Computed values

## TlCu(CO<sub>3</sub>)(OH) in P6<sub>3</sub>/m, #176
r2SCAN+rVV10 results
net magnetization: 0.12 Bohr magnetons per atom

## Al<sub>3</sub>Au<sub>4</sub>MgCa<sub>2</sub> in P-4m2, #115
r2SCAN meta-GGA results
nearest-neighbour Au–Al distance: 2.50 Å
nearest-neighbour Mg–Au distance: 2.66 Å
nearest-neighbour Ca–Al distance: 3.36 Å